Simulation summary

Formula & Symmetry & Case & Theory & Remark & Result \\
\hline
short-circuited Ta(110)/ZrO₂(001)/Ta(110) capacitor with a polar Pca2_1 film & - & 8-cation-plane slab, tantalum in the bcc structure strained in plane to fit the ferroelectric, abrupt interfaces, no domain walls, polarization taken relative to the cubic CaF2-type phase & PBEsol on r2SCAN+rVV10 geometries & the same calculation in r2SCAN+rVV10 missed its lab check; includes any change in the interface's bonding & change in electron Schottky barrier height on polarization reversal (P away from minus toward the electrode) -0.42 eV \\
an O vacancy with added 2 H near the interface of Si4O5N2 on Si(001) & - & 0.6 Å into the Si from interface 2 & DFT (r2SCAN) & one site in one model; a nearby site is lower; a lower state of another sort isn't counted; not checked against measurements & total detachment energy of 2 H to free atoms at unchanged charge state 0 4.61 eV; energy gained on binding 2 isolated hydrogen atoms, Fermi level at the VBM of Si 4.61 eV; E_bind (positive = bound) referenced to 2 H atoms in vacuum, E_F = (E_VBM + E_CBM)/2 of Si 4.61 eV; energy to remove 2 H atoms to the free-atom limit, Fermi level at the bottom of the Si conduction band 4.61 eV \\
Mn-substituted ZnO (P63mc, Zn-site dopant fraction 2.78%, dopant concentration 1.2×10²¹ cm⁻³) & - & periodic dopants in the neutral charge state, lattice vectors of the r2SCAN-relaxed undoped host, spin-orbit effects omitted & DFT (r2SCAN) & not checked against measurements & calculated lowest majority-spin in-gap impurity band centre, E − E_VBM 0.10 eV; calculated lower edge of the lowest majority-spin in-gap impurity band relative to the VBM 0.07 eV; calculated upper band edge of the lowest majority-channel dopant band within the bandgap, referenced to the VBM 0.15 eV; occupancy of the lowest majority-spin impurity band in the band gap 100 %; Mn weight of the lowest majority-spin impurity band in the band gap 65 %; share of the lowest majority-spin impurity band in the gap residing on Mn's neighboring atoms 16 % \\
single niobium adatom on suspended monolayer HfSe₂ (1T polytype) without defects & - & - & RPBE on r2SCAN+rVV10 geometries & the same calculation in r2SCAN+rVV10 missed its lab check; may not be converged & binding strength at the deepest site, measured from the isolated atom (positive if bound) 4.03 eV; relative energy of the permeation transition state (reference: isolated atom) -2.28 eV \\
a-In-Ga-O (cation ratio In:Ga = 2:1) & - & O atom (bonded to 2 In and 1 Ga; 3.63 Å from the defect) at an O vacancy holding two H (charge 0; as two H on metals; the missing O was bonded to 1 In and 2 Ga; nearest metals Ga at 1.9 Å, Ga at 2.0 Å, In at 2.5 Å, In at 3.1 Å and In at 3.3 Å) & DFT (r2SCAN) & not checked against measurements; a learned potential made the glass; with the core hole its sign may differ & initial-state O 1s core-level binding energy shift relative to the O average in the defect-free film 0.43 eV; initial-state O 1s core-level shift (CLS) from the same atom's binding energy in the pristine structure 0.11 eV \\
ZrHfO₄ & No. 7 & (Sc_Hf–La_Zr) defect complex, polar orthorhombic phase, Hf and Zr in alternate (001) planes, charge -1, spin 1/2, about C1 symmetry, nucleus: Zr with 7 O at 2.03 to 2.28 Å, 2.09 Å from the atom with the most spin & hybrid DFT (HSE06) & this charge is never the stable one & quadrupolar coupling constant of ⁹¹Zr 38.1 MHz; asymmetry parameter of the electric-field-gradient (EFG) tensor 0.51; spin density integrated over the atom's Voronoi cell -0.016 electrons; PAW-sphere s spin population of the atom -0.003 electrons; integrated p spin density inside the atomic PAW sphere -0.001 electrons; integrated d spin density inside the atomic PAW sphere -0.012 electrons \\
Al(Me-amd)I2 adsorbed on Al-terminated θ-CuAl2(001) & - & Me-amd: N,N'-dimethylacetamidinate & optB88-vdW//rev-vdW-DF2 & the same calculation in rev-vdW-DF2 missed its lab check on binding energies & Gibbs free energy change on adsorption (harmonic) at 300 °C and 10 Pa -0.07 eV; Gibbs free energy change on adsorption (harmonic) at 400 °C and 10 Pa 0.29 eV \\
Re2 cluster on freestanding monolayer MoS₂ with one in 16 top S atoms missing & - & energetically preferred 3D or upright adsorption geometry & r2SCAN+rVV10 & - & shortest Re-Re internuclear distance in the cluster 2.15 Å; closest contact with a surface S atom 2.37 Å; Q_Bader of the cluster 0.69 e; net Hirshfeld spin moment of the cluster 1.5 Bohr magnetons; adhesion energy from a single-point free-cluster reference at the supported geometry (positive if bound) 3.30 eV \\
otherwise chlorine-terminated Si(001)-2×1 surface & - & reaction Si2Cl6(g) → Si2Cl5* + Cl* (dissociative adsorption) at the two atoms of one dimer (bare Si and bare Si), 2.36 nm² supercell & rev-vdW-DF2//r2SCAN+rVV10 & r2SCAN+rVV10 missed its lab check on barriers & intrinsic activation energy (adsorbed state to transition state) 0.50 eV; transition-state energy relative to the separated reactants -0.21 eV; activation barrier for the reverse reaction 1.86 eV; maximum cumulative rise in energy from any state to a later one on the reaction profile, net of any dips 0.50 eV \\
wurtzite AlN in which Mg replaces 18.8% of the cations and 6.25% of the N sites are left vacant for charge compensation & - & fully relaxed, single Al₃₉Mg₉N₄₅ SQS & HSE06 on r2SCAN+rVV10 geometries & this method missed its lab check & calculated band gap E_g (counting any defect levels) 2.0 eV \\
V_O defect in amorphous In-Ga-Zn oxide, In/Ga/Zn = 3/2/1 & - & average over 4 sites, each O site surrounded by 1 In + 2 Ga & hybrid DFT (HSE06) & a learned potential made the glass; not checked against measurements & smallest single-jump barrier for the vacancy to move, charge +2 0.95 eV \\
MoSi₂ & No. 139 & Os_Si, chemical potentials bounded by the elemental phases or spontaneous vacancy formation, competing compounds not considered & DFT (r2SCAN) & not checked against measurements; may not be converged with the cell's size & heat of solution of bulk osmium at the Mo-rich limit 3.40 eV; heat of solution of bulk osmium at the Si-rich limit 4.11 eV \\
α-Ga2O3 (R-3c) with Sb on 6.25% of the Ga sites (2.6×10²¹ cm⁻³) & - & periodic array of neutral dopants, at the undoped r2SCAN lattice, no spin-orbit coupling & HSE06 on r2SCAN geometries & not checked against measurements & calculated mean energy of the in-gap impurity band above the valence band maximum 2.94 eV; calculated offset from the valence band maximum to the bottom of the in-gap dopant band 2.54 eV; calculated maximum energy of the in-gap impurity band (IB), referenced to E_v 2.99 eV; fractional occupation of the impurity band in the band gap 100 %; weight of the in-gap impurity states on the Sb site 36 %; percentage of the dopant-induced band in the gap residing on the atoms next to antimony 52 % \\
amorphous phase of In-Ga-Zn-O with 4:2:3 cation stoichiometry & - & O atom (bonded to 1 In, 1 Ga and 1 Zn; 2.74 Å from the defect) at an O vacancy (charge 0; the missing O was bonded to 2 In and 2 Zn; nearest metals Zn at 1.8 Å, In at 1.9 Å, Zn at 2.1 Å, In at 2.4 Å and Ga at 3.4 Å) & DFT (r2SCAN) & not checked against measurements; a learned potential made the glass; with the core hole its sign may differ & initial-state O 1s core-level binding energy shift relative to the O average in the defect-free film 0.12 eV; initial-state O 1s core-level shift (CLS) from the same atom's binding energy in the pristine structure 0.32 eV \\
Al substitution for Ta at the (11-22) TB in WC-type TaN & - & areal solute density 1/0.84 nm⁻² & DFT (r2SCAN) & not checked against measurements; the solute relaxes over 1 Å off that site & solute binding energy at the most stable site relative to a substitutional site in bulk TaN, negative if bound -1.72 eV \\
Ir(C₂H₄)(ads) → Ir(ads) + C₂H₄(ads) on IrAl(110), mixed Al/Ir termination, AlCl precoverage 5.9 nm⁻² & - & surface cell area 1.02 nm² & harmonic transition-state theory on RPBE//rev-vdW-DF2 & an adsorbed state may be short-lived; the layer rearranges into a higher form than its reference, and a lower one may exist; only an estimate, as no saddle converged & log10 of the reverse rate constant in s⁻¹ at 300 °C, per site at unit coverages -1.0 \\
amorphous In-Zn oxide (In:Zn = 1:5) & - & O atom (bonded to 1 In and 3 Zn; 2.79 Å from the defect) at interstitial H (charge -1; as H on metal; nearest metals Zn at 1.7 Å, Zn at 1.8 Å, Zn at 2.2 Å, Zn at 2.7 Å and Zn at 2.7 Å) & DFT (r2SCAN) & such values missed their lab check; a learned potential made the glass; usually not the lowest form at this charge & ¹⁷O C_Q 1.31 MHz; EFG tensor asymmetry 0.64 \\
amorphous SiO₂ with a surface OH density of 4.1 nm⁻² & - & band of the Si-O stretch of OH bonded to Ru and Si (one mode per cell) at the reacting site before the step O-H* + O-Ru(EtCp)* → (O)2Ru* + EtCpH (earlier: Ru(EtCp)(dmpd) binds at O-H and loses dmpd as Hdmpd; dmpd = 2,4-dimethylpentadienyl), cell area 1.5 nm² & DFT (PBEsol) & one small patch, and a learned potential made the glass & mean bond length ⟨r⟩ of the stretching bonds 1.664 Å \\
the aqueous cleavage of the Zr-O bond of Zr(OH)3-OZr(OH)3 (a cluster model of ZrO2) by HF & - & 2 further explicit waters, etchant at 1 mol/L, a path on which the metal first binds the new group & PBE0-D3(BJ)/SMD//B3LYP-D4 & this method missed its lab check; includes the metal's uptake of water; the metal may hold too few waters; forms with a further bridge, which can be much lower, were left out & ΔG of the reactant complex vs. separated reactants (25 °C) -37.2 kJ/mol; Gibbs free energy of the first transition state (Zr-F bond formation) relative to the separated reactants at 25 °C -16.2 kJ/mol; free energy of intermediate 1 (bond not yet cleaved, new ligand other than water bound to the metal) at 25 °C with respect to the separated reactants -78.4 kJ/mol; Gibbs energy ΔG of transition state 2 (transfer of hydrogen) relative to the infinitely separated reactants at 25 °C -29.3 kJ/mol; G_rel of intermediate 2 after coordination of a new non-water ligand to the metal and before bond cleavage (25 °C, reference: separated reactants) -81.1 kJ/mol; relative Gibbs energy of TS3 (Zr-O scission, 25 °C, separated reactants = 0) -37.5 kJ/mol \\
(CH₃)₃CNH₂ on CH₂CHCHCH₂-precovered Mo(110) (1.8 CH₂CHCHCH₂/nm²) & - & surface cell area 1.12 nm² & RPBE//rev-vdW-DF2 & the same calculation in rev-vdW-DF2 missed its lab check on clean surfaces; the layer has a lower arrangement that the search missed & chemisorption or physisorption energy (negative if bound) 0.02 eV; change in adsorbate binding energy from the clean surface (positive = weakened, negative = strengthened) 0.38 eV \\
clean InAs(001)-β2(2×4) & - & neutral Si atom on In's site, 2.96 nm² surface cell & r2SCAN+rVV10 & this method missed its lab check & E_seg(L6→L2, fourfold), negative for favourable segregation -0.10 eV; layer-6-to-layer-2 threefold-site segregation energy, negative if favourable 0.06 eV; segregation energy to the 4th atomic layer from the 6th (negative = energetically favored) -0.09 eV \\
amorphous LaAlO3 & - & reaction Al-O + H2O → Al-OH + H-O of one molecule with one Al-O bond, mean over 3 typical bonds & r2SCAN+rVV10 & this method missed its lab check on reaction energies; a learned potential made the glass; the search is unsure in glasses with a metal; many such bonds gave no path; at some sites the attacked bond doesn't fully break & overall reaction energy from the free gas molecule and guest-free glass to the product (negative if downhill) 0.31 eV \\
GaN(0001) (0.75 ML NH₂ and 0.25 ML NH₃ filling the Ga top sites) + 5.7 HF adsorbed per nm² & - & 1.05 nm² surface cell & HSE06//r2SCAN+rVV10 & the polar slab has an unscreened field & HOMO level of the slab's upper half relative to vacuum -6.17 eV; lowest unoccupied eigenvalue of the upper half of the slab, aligned to the vacuum level -1.99 eV \\
hexagonal La₂O₃ & No. 164 & (Si_La–F_O) defect complex, charge +2, on the O site with 6 La at 2.73 Å, atom: O with 1 Si at 1.65 Å and 3 La at 2.65 to 2.85 Å, 1.7 Å from the defect & PBEsol ΔSCF on r2SCAN geometries & such values missed their lab check & O 1s core-level shift relative to the same site in the perfect crystal 1.15 eV; O 1s BE shift referenced to the mean over O sites in the pristine host 1.28 eV \\